Formula; Symmetry; Case; Functional; Remark; Result
EuZn intermetallic; P4/mmm; -; r2SCAN; -; "density of states within about 0.4 eV of the Fermi level 1.971 states/eV per atom; largest spin moment on one atom 6.901 μB"
Ge₅Si₂C₉; Pm; -; PBEsol; -; density of states within about 0.4 eV of the Fermi level 0.146 states/eV per atom
HfIrAl₅ intermetallic; P4/mmm; Ta_{Hf}, 1 out of 4; SG4; -; density of states within about 0.4 eV of the Fermi level 0.379 states/eV per atom
palladium cadmium gallium arsenide (Pd₁₀CdGaAs₂); Pmmm; -; PBEsol; doubtful: the average over energy may be far from the value at the Fermi level itself, and can even change the other way; density of states within about 0.4 eV of the Fermi level 0.335 states/eV per atom
Ta₂Ni₉Al intermetallic; P4/mmm; -; PBEsol; -; density of states within about 0.4 eV of the Fermi level 0.833 states/eV per atom
SrMg₂In₆ intermetallic; Immm; -; r2SCAN; -; density of states within about 0.4 eV of the Fermi level 0.320 states/eV per atom
Sr₈Sb₅S; I4̄; neutral Srᵢ, 28 atoms per supercell; r2SCAN+SOC; -; density of states within about 0.4 eV of the Fermi level 0.005 states/eV per atom
TaNbMoRh; F-43m; Ir substituting for Rh, 1 in 8; HSE12s; -; density of states within about 0.4 eV of the Fermi level 0.733 states/eV per atom